DFT results

r2SCAN+rVV10 predicts that GaLiGe2Si5As2 (P21/m) has a volume of 20.7 Å³ per atom.